Compound & System & Theory & Remark & Quadrupole coupling constant C_Q of ¹¹⁵In [MHz] \\
\hline
InGaZnO$_4$ in the amorphous state & In atom (bonded to 6 O at 2.12 to 2.29 Å), melt-quench model no. 4, without defects & HSE06 on r²SCAN geometries & such values missed their lab check, which had only other elements; a learned potential made the glass & 135 \\